DFT results

Within rev-vdW-DF2, the reaction Ru(Me-amd)2(CO)2* → Ru(Me-amd)2(CO)* + CO* on Ru(0001) precovered with 13.2 Al per nm² (1.59 nm² cell, Me-amd: N,N'-dimethylacetamidinate) (remark: the surface itself rearranges; the search may have missed a lower arrangement of the layer) is found to have a Ru-C distance in the transition state (breaking bond) of 2.82 Å, a magnitude of the transition state's imaginary frequency (rigid slab) of 41 cm-1, a net Bader charge on the adsorbate in the transition state of -4.46 e and a zero-point correction to the forward barrier of -0.04 eV.
Within HSE06 ΔSCF on r2SCAN geometries, an O atom (neighbours Ga at 1.86 Å (which has 3 O), In at 2.01 Å (4 O), In at 2.15 Å (5 O); 2.48 Å from the defect) at an O vacancy holding one H (charge +1; as H on metal; the missing O was bonded to 2 In, 1 Ga and 1 Zn; nearest metals Ga at 1.9 Å, In at 2.3 Å, Zn at 2.5 Å, In at 2.7 Å and In at 3.9 Å) in a-InGaZnO (In:Ga:Zn = 4:1:1) (remark: not checked against measurements; a learned potential made the glass; without the cell's charged background, about 0.2 eV higher per unit of positive charge) is found to have a core-level O 1s binding-energy shift (relative to its element's mean in the defect-free film) of 0.55 eV.
Within rev-vdW-DF2, an ordered monolayer of the carboxylic acid C7H6O2 (R-COOH → RCOO* + ½ H2, R = phenyl) on bare Ir(111) surface (5.24 molecules per nm², 2 per cell) (remark: this kind of calculation missed its lab check; such tilts were far too large) is found to have a mean tilt of the tails from the surface normal of 0.0 degrees.
A Cl atom (in Cl2Mo; bonded to Mo, and to Co of the surface; one of 2 alike) of the adsorbed product of the step MoCl3* → MoCl2* + Cl* (earlier: MoCl5 dissociates at its bond to Cl, then the fragment gives Cl to the face) on clean Co(0001) surface (coverage 1.19 per nm²) was studied in r2SCAN+rVV10 (remark: the product may have lower forms), where its bond length Cl-Mo equals 2.30 Å, its bond length Cl-Co (to the surface) equals 2.63 Å and its height above the adsorbate-free surface's top heavy atom equals 2.7 Å.
The etch step (*O)3Si(OH) + HF(g) + HF(g) → (*O)3SiF + HF(g) + H2O(g) (HF replacing OH, with a second HF as the proton's relay) on amorphous SiO2 with 1.4 × 10¹⁴ free OH groups/cm² (at the Si that starts bonded to O at 1.62, O at 1.63, O at 1.65 and O at 1.66 Å, whose 1.62 Å bond breaks, 1.45 nm² cell) was studied in HSE06-D3(BJ)//r2SCAN+rVV10 with a ωB97M-V cluster correction (remark: r2SCAN+rVV10 missed its lab check on barriers; a higher saddle may lie on the way; one patch of a glass that a learned potential made; one site of one small amorphous model; the barrier may be largely the molecule's release from another site; the surface is metastable, as it has a lower form), where its activation barrier (from the adsorbed state) equals 1.11 eV, its transition-state energy (relative to the separated reactants) equals -0.19 eV and its reverse barrier (from the adsorbed products) equals 0.67 eV.
A Zn atom (neighbours O at 1.90, 1.96 and 2.09 Å; nearest metal Ga at 2.57 Å; 1.41 Å from the defect) at an O vacancy (charge +1; the missing O was bonded to 2 Ga and 1 Zn; nearest metals Zn at 1.4 Å, Ga at 2.1 Å, Ga at 2.5 Å, Ga at 2.7 Å and Ga at 3.3 Å) in amorphous gallium-zinc oxide (1:2 Ga:Zn) was studied in LAK on r2SCAN geometries (remark: a learned potential made the glass; this form is never the stable one in HSE06), where its net s spin on the atom (in its PAW sphere) equals 0.024 electrons, its net p spin on the atom (in its PAW sphere) equals 0.035 electrons and its net d spin on the atom (in its PAW sphere) equals 0.031 electrons.
Within HSE06, the Sc_{Hf} defect in monoclinic HfO2 (space group #14) (charge +1, spin 1, about C1 symmetry, nucleus: Sc with 7 O at 2.11 to 2.21 Å, part of the defect, 2.16 Å from the atom with the most spin) (remark: not checked against measurements; a lower, rearranged state exists) is found to have a quadrupole coupling eQVzz/h of ⁴⁵Sc of 9.43 MHz and a field-gradient asymmetry η of 0.87.
Fe on Be's site in wurtzite BeO (space group P63mc) was studied in DD-RSH-CAM, where its distance from the Fe atom to its nearest neighbour, O (charge -1) equals 1.98 Å, its displacement of the Fe atom from the lattice site (charge -1) equals 0.01 Å, its distance from the Fe atom to its nearest neighbour, O (charge -2) equals 1.98 Å, its displacement of the Fe atom from the lattice site (charge -2) equals 0.16 Å, its distance from the Fe atom to its nearest neighbour, O (charge -4) equals 1.98 Å and its displacement of the Fe atom from the lattice site (charge -4) equals 0.08 Å.
B migration by the interstitial mechanism in CoSi (space group P213) was studied in r2SCAN + harmonic transition-state theory (remark: not checked against measurements; most of the impurity would be trapped at vacancies, so a measured diffusivity would be lower), where its log10 of the diffusivity in m²/s (100 °C) equals -27.7, its log10 of the diffusivity in m²/s (400 °C) equals -17.9, its log10 of the diffusivity in m²/s (800 °C) equals -13.4, its activation energy of diffusion (Arrhenius slope at 400 °C) equals 1.63 eV and its log10 of the diffusion prefactor D0 in m²/s (400 °C) equals -5.7.
Within r²SCAN, B on C's site next to interstitial F in 4H-SiC (space group P63mc) (4H polytype, charge +4, Cs symmetry, atom: the defect's F, with 2 Si as neighbours) is found to have a bond angle Si-F-Si of 141 degrees.
Within HISS, an O vacancy near the interface between amorphous Al2O3 and bixbyite In2O3(001), Al2O3 on top (2.5 Å into the bixbyite In2O3 from interface 2, at a site bonded to 4 In, Fermi level at the VBM of bixbyite In2O3, against O2 molecules) (remark: one site in one model; not checked against measurements) is found to have a formation energy (charge +2) of -2.23 eV, a formation energy (charge +1) of 1.19 eV and a formation energy (charge 0) of 4.65 eV.
the elementary step Al(CH3CH(CH2)CH3)Cl* → CH3CH(CH2)CH3* + AlCl* on NiAl(100) (Al termination) was studied in harmonic transition-state theory on r2SCAN+rVV10//rev-vdW-DF2 (remark: the same calculation in rev-vdW-DF2 missed its lab check on barriers; the saddle has no imaginary mode on a rigid slab; the barrier may be too low, as DFT didn't follow the whole path), where its log10 of the forward rate constant in s⁻¹ (200 °C) equals 9.8, its log10 of the forward rate constant in s⁻¹ (300 °C) equals 10.2, its log10 of the forward rate constant in s⁻¹ (400 °C) equals 10.5 and its log10 of the backward rate constant in s⁻¹ (300 °C, per site at unit coverages) equals 4.8.
Within HSE06, the Mo_{Al} defect in wurtzite AlN (charge 0, spin 1/2, about Cs symmetry, nucleus: Mo with 5 N at 1.98 to 2.63 Å, part of the defect and with the most spin) (remark: the ground state is unsure) is found to have a net spin on the atom (in its Voronoi cell) of 0.793 electrons, a net s spin on the atom (in its PAW sphere) of 0.003 electrons, a net p spin on the atom (in its PAW sphere) of -0.003 electrons and a net d spin on the atom (in its PAW sphere) of 0.689 electrons.
An F atom (bonded to C; one of 6 alike) of intact adsorbed hexafluoroacetylacetone (enol) on bare InP(110) (coverage 0.68 per nm²) was studied in r2SCAN ΔSCF on r2SCAN+rVV10 geometries (remark: its lab check passed, but had no case like this), where its core-level F 1s binding energy (from the vacuum level of the adsorbate-free surface, calibrated to one measured line) equals 692.62 eV.
The (Al_{Ti} + H_{i}) complex in rutile (TiO2) (charge -1, spin 1/2, about C1 symmetry, nucleus: Ti with 6 O at 1.87 to 2.05 Å, 2.89 Å from the atom with the most spin) was studied in PBEsol on HSE06 geometries, where its net spin on the atom (in its Voronoi cell) equals 0.101 electrons.
Within transition-state theory on HSE06-D3(BJ)//r2SCAN+rVV10, the reaction OH* + H2O2 → OOH* + H2O (surface group's replacement) on hydroxylated α-Al2O3 (0001) with a bridging OH density of 15.3 nm⁻² (1.37 nm² cell) (remark: not checked against measurements; a lower path may exist; the product isn't quite the equation's; the products lie above the transition state) is found to have a log10 of the rate constant of crossing the barrier in s⁻¹ (from the adsorbed state, 100 °C) of -25.4, a log10 of the rate constant of crossing the barrier in s⁻¹ (from the adsorbed state, 200 °C) of -17.2, a log10 of the rate constant of crossing the barrier in s⁻¹ (from the adsorbed state, 300 °C) of -11.9 and a log10 of the rate constant of crossing the barrier in s⁻¹ (from the adsorbed state, 400 °C) of -8.1.
The reaction Ge-Se + HF → Ge-F + H-Se of one molecule with one Ge-Se bond in vitreous GeSe2 (at one 2.44 Å bond picked for a low transition state, with the attacked Ge bonded to 2 Se, and the leaving Se to 2 Ge at an angle of 94° to the bond) was studied in r2SCAN+rVV10 (remark: a learned potential made the glass), where its zero-point correction to the energy of the molecule beside the bond before it reacts (relative to the free gas and the empty glass) equals 0.04 eV.
Within TASK on r2SCAN geometries, F-43m InSb containing 4.5×10²⁰ cm⁻³ of C_Sb defects (3.12% of Sb sites) (periodic array of neutral dopants, at the undoped r2SCAN+rVV10 lattice, no spin-orbit coupling) (remark: not checked against measurements) is found to have a band velocity relative to the undoped band's (corrected for the array's band folding, at the Fermi surface) of 0.96, a spectral weight kept by the unfolded band (at the Fermi surface) of 93 %, a share of the band on C (at the Fermi surface) of 0.8 % and a share of the band on the replaced atom before doping (at the Fermi surface) of 2.5 %.
Within ωB97X-D3(BJ), the gas-phase insertion SiH(N(CH3)2)3 + SiCl2 → CH3N(CH3)Si(N(CH3)2)(SiHCl2)N(CH3)CH3 is found to have an activation entropy at 298 K and 1 bar (from separated reactants, singlet path) of -177.5 J/(mol K) and a zero-point contribution to the activation enthalpy (from separated reactants, singlet path) of 5.9 kJ/mol.
Within HSE06 on r2SCAN geometries, a Ga atom (bonded to 4 O; 3.97 Å from the defect) at interstitial H (charge -1; as H on metal; nearest metals Ga at 1.7 Å, In at 2.1 Å, Zn at 3.5 Å, Ga at 3.6 Å and Ga at 3.8 Å) in a-InGaZnO (In:Ga:Zn = 1:2:1) (remark: such values missed their lab check; a learned potential made the glass; usually not the lowest form at this charge; includes a lasting rearrangement of the glass) is found to have a quadrupole coupling C_Q of ⁷¹Ga of -11.7 MHz.
Within harmonic transition-state theory on r2SCAN+rVV10//rev-vdW-DF2, Co(CH2CHCH2)(CO)3* dissociation to Co(CH2CHCH)(CO)3* + H* on the (111) face of Si-terminated CoSi2 carrying 5.4 CH3 per nm² (1.49 nm² cell) (remark: the same calculation in rev-vdW-DF2 missed its lab check on clean surfaces' barriers; the surface itself rearranges; any barrier to entering the layer is left out; may be too fast, as any rise to the separated fragments isn't counted) is found to have a log10 of the reaction probability per collision from the gas (300 °C, if the layer doesn't block it) of -1.8.
Within HSE06 on r2SCAN geometries, an In atom (bonded to 5 O; 3.11 Å from the defect) at interstitial H (charge +1; as a hydroxyl; nearest metals Ga at 2.3 Å, Ga at 2.6 Å, In at 2.6 Å, In at 3.0 Å and Ga at 3.0 Å) in a-InGaZnO (In:Ga:Zn = 2:3:1) (remark: such values missed their lab check, which had only other elements; a learned potential made the glass) is found to have a quadrupole coupling C_Q of ¹¹⁵In of 176 MHz.
solid Zn(C8H14NO)2 (C8H14NO has SMILES CC([O-])=CC(C)=NC(C)C) (molecular crystal, space group Iba2, 4 formula units per primitive cell) was studied in rev-vdW-DF2 (remark: this method missed its lab check on differences between like compounds; this functional's sublimation energies depend on the pseudopotentials), where its static sublimation energy (no vibrations) equals 139.8 kJ/mol, its sublimation enthalpy at 298 K equals 134.8 kJ/mol, its energy to separate the crystal into unrelaxed molecules equals 143.6 kJ/mol and its energy change of a free molecule on relaxing from its shape in the crystal equals -3.8 kJ/mol.
O at an interstitial site in amorphous In-Zn oxide (In:Zn = 2:1 at. ratio) (at a site where it rests at charge 0 as a peroxide ion, with O bonded to In at 2.16 Å, In at 2.36 Å, In at 2.43 Å, In at 2.57 Å, and O bonded to In at 2.20 Å, In at 2.31 Å) was studied in DD-PBE0 (remark: a learned potential made the glass; not checked against measurements, and a related check on crystals missed; one site in one model; includes a lasting rearrangement of the glass), where its transition level below conduction band (0/-2) equals 0.89 eV and its transition level above valence band (0/-2) equals 1.65 eV.